Computed values

A surface F atom (bonded to 2 Al; 0.2 Å above the adsorbate-free surface's top heavy atom) beside reacted BCl3 (split into BCl2 (on O) and Cl (on Al)) on Al2O3 (amorphous, 7.2 surface F per nm²) (adsorption density 0.90 nm⁻²) was studied in r2SCAN on r2SCAN+rVV10 geometries (remark: one small patch, and a learned potential made the glass; the surface is metastable, as it has a lower form; other products may be lower), where its F Bader charge (ground state) equals -0.87 e and its final-state partial charge on F from Bader analysis, including the charge of the core hole equals -0.03 e.